First-principles data

Compound; Space group; Theory; Volume [Å³/atom]
RbCdPO4; I-4; optB88-vdW; 19